Simulation summary

formula, space group, case, method, remark, isotropic ⁹¹Zr hyperfine coupling a [MHz]
monoclinic O2Zr, No. 14, "substitutional tin on the zirconium site, charge +1, spin 1/2, about C1 symmetry, nucleus: Zr with 7 O at 2.04 to 2.25 Å, 2.22 Å from the atom with the most spin", DD-PBE0 on HSE06 geometries, the isotropic part is numerically unsure by about 3 MHz; the isotropic part lacks core polarization, 8.75